Calculated properties

MnPbSr2Cl8 [P2/m] / DFT-HSE06 / calculated minimum direct band gap 4.92 eV / calculated band gap with SOC 4.30 eV